[r2SCAN] monoclinic Na₂NpPuN₄ (space group P2/m): B/G = 2.14, longitudinal elastic wave velocity (v_l) = 4.35 km s⁻¹, transverse acoustic velocity = 2.33 km s⁻¹, average sound velocity = 2.60 km s⁻¹, θ_D = 316 K, minimum lattice thermal conductivity κ_min = 0.83 W/m·K
[r2SCAN+rVV10] tetragonal HgZnSn₂Sb₄ (space group I-4): B/G = 2.05, longitudinal elastic wave velocity (v_l) = 3.54 km s⁻¹, transverse acoustic velocity = 1.92 km s⁻¹, average sound velocity = 2.15 km s⁻¹, θ_D = 200 K, minimum lattice thermal conductivity κ_min = 0.40 W/m·K
[r2SCAN] tetragonal BaSr₂LaRh (space group P4/mmm) (remark: metallic, and in good metals electrons carry most of the heat): B/G = 1.87, longitudinal elastic wave velocity (v_l) = 3.00 km s⁻¹, transverse acoustic velocity = 1.68 km s⁻¹, average sound velocity = 1.87 km s⁻¹, θ_D = 159 K, minimum lattice thermal conductivity κ_min = 0.29 W/m·K
[r2SCAN] orthorhombic RbBF₄ (space group Pnma): B/G = 2.82, longitudinal elastic wave velocity (v_l) = 3.07 km s⁻¹, transverse acoustic velocity = 1.51 km s⁻¹, average sound velocity = 1.69 km s⁻¹, θ_D = 204 K, minimum lattice thermal conductivity κ_min = 0.55 W/m·K
[r2SCAN] orthorhombic Ti₂NiPt (space group Pmmn) (remark: metallic, and in good metals electrons carry most of the heat): B/G = 3.65, longitudinal elastic wave velocity (v_l) = 4.99 km s⁻¹, transverse acoustic velocity = 2.23 km s⁻¹, average sound velocity = 2.52 km s⁻¹, θ_D = 305 K, minimum lattice thermal conductivity κ_min = 0.87 W/m·K
[r2SCAN] CsCl-type NiBe (remark: metallic, and in good metals electrons carry most of the heat): B/G = 2.81, longitudinal elastic wave velocity (v_l) = 6.73 km s⁻¹, transverse acoustic velocity = 3.30 km s⁻¹, average sound velocity = 3.71 km s⁻¹, θ_D = 538 K, minimum lattice thermal conductivity κ_min = 1.8 W/m·K
[r2SCAN] triclinic Cu₃MgV₄O₁₄ (space group P1): B/G = 2.39, longitudinal elastic wave velocity (v_l) = 5.65 km s⁻¹, transverse acoustic velocity = 2.92 km s⁻¹, average sound velocity = 3.27 km s⁻¹, θ_D = 411 K, minimum lattice thermal conductivity κ_min = 1.1 W/m·K
[r2SCAN] low-cristobalite GaPO₄: B/G = 0.76, longitudinal elastic wave velocity (v_l) = 4.02 km s⁻¹, transverse acoustic velocity = 2.78 km s⁻¹, average sound velocity = 3.02 km s⁻¹, θ_D = 374 K, minimum lattice thermal conductivity κ_min = 0.92 W/m·K
[r2SCAN] monoclinic PtRhO₄ (space group P2/m) (remark: metallic, and in good metals electrons carry most of the heat): B/G = 2.36, longitudinal elastic wave velocity (v_l) = 6.16 km s⁻¹, transverse acoustic velocity = 3.20 km s⁻¹, average sound velocity = 3.59 km s⁻¹, θ_D = 486 K, minimum lattice thermal conductivity κ_min = 1.5 W/m·K
[r2SCAN+U] rhombohedral SrNi₂(PO₄)₂ (space group R-3): B/G = 1.52, longitudinal elastic wave velocity (v_l) = 5.89 km s⁻¹, transverse acoustic velocity = 3.48 km s⁻¹, average sound velocity = 3.86 km s⁻¹, θ_D = 513 K, minimum lattice thermal conductivity κ_min = 1.4 W/m·K
[r2SCAN] Sr4ScIn5 (space group P4/mmm) (remark: metallic, and in good metals electrons carry most of the heat): B/G = 1.76, longitudinal elastic wave velocity (v_l) = 3.50 km s⁻¹, transverse acoustic velocity = 1.99 km s⁻¹, average sound velocity = 2.21 km s⁻¹, θ_D = 210 K, minimum lattice thermal conductivity κ_min = 0.42 W/m·K
[r2SCAN] tetragonal Zr₂CoIr₃Si₄ (space group P-4m2) (remark: metallic, and in good metals electrons carry most of the heat): B/G = 3.37, longitudinal elastic wave velocity (v_l) = 5.41 km s⁻¹, transverse acoustic velocity = 2.49 km s⁻¹, average sound velocity = 2.81 km s⁻¹, θ_D = 337 K, minimum lattice thermal conductivity κ_min = 0.94 W/m·K
[r2SCAN+U] Ba2Pr2Co4O11 (space group P2/m) (remark: metallic, and in good metals electrons carry most of the heat): B/G = 1.88, longitudinal elastic wave velocity (v_l) = 6.03 km s⁻¹, transverse acoustic velocity = 3.37 km s⁻¹, average sound velocity = 3.75 km s⁻¹, θ_D = 479 K, minimum lattice thermal conductivity κ_min = 1.3 W/m·K
[r2SCAN] orthorhombic Sr₂Ca₅Sn₃N₂ (space group Cmmm) (remark: metallic, and in good metals electrons carry most of the heat): B/G = 1.28, longitudinal elastic wave velocity (v_l) = 4.81 km s⁻¹, transverse acoustic velocity = 2.97 km s⁻¹, average sound velocity = 3.28 km s⁻¹, θ_D = 331 K, minimum lattice thermal conductivity κ_min = 0.69 W/m·K
[r2SCAN] Rh3Se4 (space group P-1) (remark: metallic, and in good metals electrons carry most of the heat): B/G = 2.47, longitudinal elastic wave velocity (v_l) = 4.56 km s⁻¹, transverse acoustic velocity = 2.34 km s⁻¹, average sound velocity = 2.62 km s⁻¹, θ_D = 295 K, minimum lattice thermal conductivity κ_min = 0.73 W/m·K
[r2SCAN] Ca2BiZrO6 (space group R3): B/G = 2.18, longitudinal elastic wave velocity (v_l) = 6.11 km s⁻¹, transverse acoustic velocity = 3.26 km s⁻¹, average sound velocity = 3.64 km s⁻¹, θ_D = 449 K, minimum lattice thermal conductivity κ_min = 1.2 W/m·K